According to r2SCAN + SOC, positive charge carriers (holes) in monoclinic InGeO3 (space group C2/c, #15) has a Seebeck coefficient at 900 K and a carrier concentration of 1e+18 cm⁻³ of 785 μV/K, a Seebeck coefficient at 900 K and a carrier concentration of 1e+19 cm⁻³ of 587 μV/K, a Seebeck coefficient at 900 K and a carrier concentration of 1e+20 cm⁻³ of 389 μV/K and a Seebeck coefficient at 900 K and a carrier concentration of 1e+21 cm⁻³ of 195 μV/K.
At the HSE06 + SOC level, n-type conduction in monoclinic AgGeSbO5 (space group C2/c, #15) shows a Seebeck coefficient at 900 K and a carrier concentration of 1e+18 cm⁻³ of -489 μV/K, a Seebeck coefficient at 900 K and a carrier concentration of 1e+19 cm⁻³ of -294 μV/K and a Seebeck coefficient at 900 K and a carrier concentration of 1e+20 cm⁻³ of -122 μV/K.